At the r2SCAN+rVV10 level, cubic LuMg (111) on top of monoclinic ZnV2O6 (10-1) (remark: this method failed a lab check: work of separation) shows a work of separation (WoS) of 5.79 J m⁻². At the r2SCAN+rVV10 level, hexagonal NiSb (10-10) on top of tetragonal YB4 (110) shows a work of separation (WoS) of 2.14 J m⁻², a shortest interfacial contact distance of 2.25 Å and a Φ(NiSb) − Φ(YB4) of 1.79 eV. At the r2SCAN+rVV10 level, tetragonal MoSi2 (001) on top of fluorite-type NiSi2 (111) shows a work of separation (WoS) of 2.58 J m⁻², a shortest interfacial contact distance of 2.28 Å and a Φ(MoSi2) − Φ(NiSi2) of -0.03 eV. According to r2SCAN+rVV10, Fd-3m NdMg2(110) on I4/m Nb5Se4(100) has a work of separation (WoS) of 1.38 J m⁻², a shortest interfacial contact distance of 2.61 Å and a Φ(NdMg2) − Φ(Nb5Se4) of -0.44 eV. According to r2SCAN+rVV10, rhombohedral Bi4Te3 (10-11) on top of tetragonal PrOCl (001) has a work of separation (WoS) of 0.21 J m⁻², a shortest interfacial contact distance of 3.23 Å and an interface dipole Δ of -0.21 eV. At the r2SCAN+rVV10 level, tetragonal ZrO2 (100) on top of tetragonal AlInAs2 (100) [zincblende (110)] shows a work of separation (WoS) of 1.20 J m⁻², a shortest interfacial contact distance of 1.72 Å and an interface dipole Δ of -2.50 eV. At the r2SCAN+rVV10 level, orthorhombic Cu2SnTe3 (010) on top of cubic Lu2O3 (110) (remark: this method failed a lab check: work of separation) shows a work of separation (WoS) of 0.54 J m⁻². According to r2SCAN+rVV10, cubic ZrO2 (110) on top of cubic FeSi (110) has a work of separation (WoS) of 1.63 J m⁻², a shortest interfacial contact distance of 1.70 Å and an interface dipole Δ of -2.39 eV.